First-principles data

titanium diboride (P6/mmm), bound Cl–vacancy pair, with the vacancy on the B site,
functional: RPBE on rescaled r2SCAN geometries
remark: not checked against measurements
log10 of the vacancy concentration per host atom required to trap 50% of the Cl at 100 °C: -82.3
log10 of the vacancy concentration per host atom required to trap 50% of the Cl at 400 °C: -45.9
log10 of the vacancy concentration per host atom required to trap 50% of the Cl at 800 °C: -29.0

niobium diboride (P6/mmm), bound Cl–vacancy pair, with the vacancy on the B site,
functional: r2SCAN meta-GGA
remark: not checked against measurements; the real crystal is probably full of vacancies, unlike this ideal one; the small cell strains the interstitial, raising its energy
log10 of the vacancy concentration per host atom required to trap 50% of the Cl at 100 °C: -46.5
log10 of the vacancy concentration per host atom required to trap 50% of the Cl at 400 °C: -26.2
log10 of the vacancy concentration per host atom required to trap 50% of the Cl at 800 °C: -16.8